Sn2Au3Sr (001) [C2/m, no. 12], 13.2 Å thick film
functional: HISS
DOS within ~0.2 eV of EF: 0.237 states/eV per atom

PbPo (110) [Fm-3m, no. 225], 7.0 Å thick film
functional: TASK
CBM depth below vacuum: 4.04 eV